DFT results

According to HSE, orthorhombic Cu3CaO4 [#65] (under uniaxial strain of -1.5% in the [010] direction, other dimensions fixed) (remark: doubtful) has a maximum atom-resolved spin moment of 0.647 μB.
According to HSE, CsFeI2Br [C2/m] (spins up-up-down) has a maximum atom-resolved spin moment of 3.506 μB and an energy relative to the FM-initialized state of -0.563 meV per Fe atom.
According to HSE, monoclinic CoSr2B2O6 [#12] (+3% (001) biaxial strain) has a maximum atom-resolved spin moment of 2.750 μB.
According to HISS, RbPuCO5 [P63/mmc] has a maximum atom-resolved spin moment of 2.447 μB.
At the r²SCAN level, LaCrCl2F4 [I4/mmm] (spins alternating (110) planes) shows a maximum atom-resolved spin moment of 2.538 μB and an energy difference ΔE relative to the ferromagnetically initialised solution of -1.10 meV per Cr atom.
According to HSE, monoclinic Co3RbO6 [#12] has a maximum atom-resolved spin moment of 1.031 μB.
At the r2SCAN+rVV10 level, Ca2MnO3 [Immm] shows a maximum atom-resolved spin moment of 4.491 μB.
According to HISS, orthorhombic RuTiZrSr3O9 [#38] has a maximum atom-resolved spin moment of 1.374 μB.
At the DFT-LDA level, hexagonal MnCN2 [#187] shows a maximum atom-resolved spin moment of 4.269 μB.
At the DFT-LDA level, CrMn2I6 [C2/m] shows a maximum atom-resolved spin moment of 4.585 μB.
At the LAK level, rhombohedral MnNa2TeO6 [#146] (FM spin arrangement) shows a maximum atom-resolved spin moment of 2.853 μB.
According to HSE12s, monoclinic SiMnSe4 [#12] (-0.5% (100) biaxial strain) has a maximum atom-resolved spin moment of 3.991 μB.
According to PBEsol+SOC, rhombohedral Al2PtEu [#160] has a maximum atom-resolved spin moment of 6.477 μB, a maximum on-site orbital magnetic moment (absolute value) of 0.427 μB and an E − E(Cmcm) of 111.5 meV/atom.
At the r2SCAN-L level, rhombohedral NbCr3Ag2S8 [#166] (↑↑ spin arrangement) shows a maximum atom-resolved spin moment of 2.914 μB.
According to DFT-LDA, rhombohedral CrBaF6 [#166] (AFM, alternating (0001) planes) has a maximum atom-resolved spin moment of 1.810 μB.
At the MN15 level, rhombohedral CrCsTe2 [#160] (at 1.5 GPa) shows a maximum atom-resolved spin moment of 3.681 μB.